DFT results

- Cs2MnCl4Br2 (space group I4/mmm): DFT-HSE06 theoretical band gap Eg 1.58 eV
- HfPbS3Te (space group P3m1, #156): rev-vdW-DF2 theoretical band gap Eg 0.00 eV
- ordered ZnSn0.5Ge0.5P2 (space group I-4, #82), on the lattice of Cd2SnGeP4: DFT-r2SCAN theoretical band gap Eg 0.74 eV
- paraguanajuatite (bismuth selenide), +2.4% uniaxial strain along [11-20], other dimensions held: sX-LDA theoretical band gap Eg 0.61 eV; vs observed: unstrained Bi2Se3 (tetradymite, R-3m): band gap 0.27 eV (298 K)
- dolomite (CaMgC2O6): DD-RSH-CAM theoretical band gap Eg 10.17 eV
- 27R-SiC (space group R3m): r2SCAN0 theoretical band gap Eg 3.92 eV; vs observed: SiC (α, P63mc): band gap 3.02 eV (indirect)
- CsNaCdS2 (space group I-4m2, #119): DFT-HSE06 theoretical band gap Eg 2.75 eV
- ordered In0.4Ga0.6Sb (space group I-4m2, #119): HISS+SOC theoretical band gap Eg 0.45 eV; vs observed: In0.4Ga0.6Sb (alloy, F-43m): band gap 0.4 eV (polycrystal, 300 K, electrical and optical)
- ordered Cd0.25Zn0.25Hg0.5S0.25Te0.75 (space group Amm2, #38): B3PW91 theoretical band gap Eg 1.02 eV
- Zr2FeAl3 (space group R-3m): LDA+SOC theoretical band gap Eg 0.00 eV
- Cu2ZnGeS3Te (space group Cm, #8), +1.5% shear strain between [001] and [010]: DFT-HSE06 theoretical band gap Eg 1.21 eV
- FeB-type zirconium monogermanide: HISS theoretical band gap Eg 0.00 eV; vs observed: band gap 0 eV (metallic, no gap)
- Hg2GeSiAs4 (space group I-4): optB88-vdW theoretical band gap Eg 0.00 eV
- zinc selenide (space group P3m1, #156), +3% biaxial strain in the (0001) plane, other dimensions held: r2SCANh theoretical band gap Eg 2.16 eV; vs observed: unstrained ZnSe (sphalerite, F-43m): band gap 2.58 eV (at Γ)
- ordered Hf1.5Ti0.5Rh (space group P4mm, #99), -1.5% biaxial strain in the (001) plane: DFT (LDA) theoretical band gap Eg 0.00 eV
- germanium selenide (space group P-1, #2): HSE06+D3(BJ) theoretical band gap Eg 0.00 eV; vs observed: GeSe (orthorhombic distorted rocksalt, Pnma): band gap 1.1 eV